Computed values

Crystal & System & Method & Remark & Result \\
\hline
dissociation of adsorbed SiH$_2$I into SiHI* and H* on Si-terminated NbSi$_2$(10-12) & - & harmonic transition-state theory on RPBE//rev-vdW-DF2 & further bonds break past the saddle & log10 of the reverse rate constant in s⁻¹ at 300 °C, per site at unit coverages 9.9 \\
bare Ru(0001) & O atom (in CHO2; bonded to C, and to Ru of the surface) of reacted HCOOH (split into CHO2 (on Ru) and H (on Ru)), coverage 0.99 per nm² & r²SCAN ΔSCF on r²SCAN+rVV10 geometries & not checked against measurements; other products may be lower & ΔBE(O 1s) vs. O bonded to C in HCOOH(g) (adsorbate-free surface work function Φ added) -2.77 eV; initial-state contribution to the O 1s core-level shift relative to O bonded to C in gas-phase HCOOH, with the work function of the adsorbate-free surface added 1.40 eV; final-state term of ΔBE(O 1s) vs. O bonded to C in gas-phase HCOOH, after adding the work function Φ of the adsorbate-free surface -4.17 eV \\